Computed values

compound; case; functional; remark; result
a-Si3N4 with 4.3 NH2/nm² and 4.3 NH/nm²; "tetrakis(tert-butoxo)hafnium adsorbed on a full inhibitor layer of butanal (bound by butanal → C4H8O*; 0.9 per nm²), 1.16 nm² cell"; transition-state theory on rev-vdW-DF2//r2SCAN+rVV10; "not checked against measurements; crowded by its periodic images; one patch of a glass that a learned potential made; the slab has a lower form; with estimated vibrations"; "Arrhenius Ea for molecular desorption at 250 °C 1.12 eV; log10 of the molecular desorption rate constant in s⁻¹ at 150 °C 7.5; log10 of the molecular desorption rate constant in s⁻¹ at 250 °C 10.1; log10 of the molecular desorption rate constant in s⁻¹ at 350 °C 11.8"
α-cristobalite SiO2(101) with a surface Si-H density of 4.9 nm⁻²; MoOCl4 adsorbed, 1.63 nm² cell; transition-state theory on ωB97M-V//r2SCAN+rVV10; not checked against measurements; "Arrhenius Ea for molecular desorption at 250 °C 0.44 eV; log10 of the molecular desorption rate constant in s⁻¹ at 150 °C 11.5; log10 of the molecular desorption rate constant in s⁻¹ at 250 °C 12.5"
amorphous HfO2 with 6.7 × 10¹⁴ F atoms/cm²; (dimethylamino)trimethylsilane adsorbed, 1.19 nm² cell; transition-state theory on ωB97M-V//r2SCAN+rVV10; "not checked against measurements; one patch of a glass that a learned potential made; the slab has a lower form"; "Arrhenius Ea for molecular desorption at 250 °C 1.53 eV; log10 of the molecular desorption rate constant in s⁻¹ at 150 °C 1.2; log10 of the molecular desorption rate constant in s⁻¹ at 250 °C 4.7; log10 of the molecular desorption rate constant in s⁻¹ at 350 °C 7.0; log10 of the molecular desorption rate constant in s⁻¹ at 450 °C 8.7"
clean (110) facet of Mo; "HfCl4 adsorbed on a full inhibitor layer of acetic acid (bound by AcOH → C2H3O* + O* + ½ H2; 3.9 per nm²), 1.54 nm² cell"; transition-state theory on r2SCAN+rVV10; "not checked against measurements; with estimated vibrations"; "Arrhenius Ea for molecular desorption at 250 °C 1.73 eV; log10 of the prefactor of molecular desorption in s⁻¹ at 250 °C 17.1; log10 of the molecular desorption rate constant in s⁻¹ at 150 °C -3.5; log10 of the molecular desorption rate constant in s⁻¹ at 250 °C 0.5; log10 of the molecular desorption rate constant in s⁻¹ at 350 °C 3.1"
amorphous Al2O3 with 7.2 OH per nm²; "MoO2Cl2 adsorbed on a full inhibitor layer of acetic acid (bound by AcOH + OH* → C2H3O2* + H2O; 5.4 per nm²), less one molecule per cell,, 1.11 nm² cell"; transition-state theory on rev-vdW-DF2//r2SCAN+rVV10; "not checked against measurements; one patch of a glass that a learned potential made; the reference layer relaxed to a lower form; the slab has a lower form; with estimated vibrations"; "Arrhenius Ea for molecular desorption at 400 °C 0.89 eV; log10 of the molecular desorption rate constant in s⁻¹ at 250 °C 9.2; log10 of the molecular desorption rate constant in s⁻¹ at 400 °C 11.2; log10 of the molecular desorption rate constant in s⁻¹ at 550 °C 12.4"
bare TiN(100); "MoO2Br2 adsorbed on a full inhibitor layer of bis(dimethylamino)dimethylsilane (bound by SiMe2(NMe2)2 → SiC4H12N* + C2H6N*; 1.1 per nm²), less one molecule per cell,, 1.78 nm² cell"; transition-state theory on rev-vdW-DF2//r2SCAN+rVV10; "not checked against measurements; its electronic state is in doubt; with estimated vibrations"; "Arrhenius Ea for molecular desorption at 400 °C 4.28 eV; log10 of the molecular desorption rate constant in s⁻¹ at 250 °C -22.1; log10 of the molecular desorption rate constant in s⁻¹ at 400 °C -12.9; log10 of the molecular desorption rate constant in s⁻¹ at 550 °C -7.1"
clean (0001) facet of Ru; "trimethylaluminium adsorbed on a full inhibitor layer of bis(dimethylamino)dimethylsilane (bound by SiMe2(NMe2)2 → SiC6H17N2* + ½ H2; 1.9 per nm²), 1.57 nm² cell"; transition-state theory on r2SCAN+rVV10; "not checked against measurements; with estimated vibrations"; "Arrhenius Ea for molecular desorption at 250 °C 1.15 eV; log10 of the prefactor of molecular desorption in s⁻¹ at 250 °C 18.5; log10 of the molecular desorption rate constant in s⁻¹ at 150 °C 4.7; log10 of the molecular desorption rate constant in s⁻¹ at 250 °C 7.4; log10 of the molecular desorption rate constant in s⁻¹ at 350 °C 9.1"
clean (110) facet of W; "TaCl5 adsorbed on a full inhibitor layer of aniline (bound by aniline → C6H6N* + ½ H2; 2.0 per nm²), less one molecule per cell,, 1.48 nm² cell"; transition-state theory on optB88-vdW//r2SCAN+rVV10; "not checked against measurements; with estimated vibrations"; "Arrhenius Ea for molecular desorption at 400 °C 4.18 eV; log10 of the molecular desorption rate constant in s⁻¹ at 250 °C -22.5; log10 of the molecular desorption rate constant in s⁻¹ at 400 °C -13.5; log10 of the molecular desorption rate constant in s⁻¹ at 550 °C -7.8"